{"compound": "NaLiPaBr6", "space_group": "P-31c", "method": "r2SCAN+rVV10", "absolute value of the spin moment μS at the Pa site (SOC included) [μ_B]": 0.90, "total spin magnetization with SOC [μB per formula unit]": 0.93}
{"compound": "C3 Ge1 Zr4", "space_group": "P6_3/mmc", "method": "r2SCAN", "remark": "metallic, and in good metals electrons carry most of the heat", "B/G ratio": 1.42, "longitudinal sound velocity [km s⁻¹]": 7.31, "vt [km s⁻¹]": 4.40, "average sound speed v_avg [km s⁻¹]": 4.87, "Debye temp. [K]": 589, "theoretical minimum κL [W/mK]": 1.5}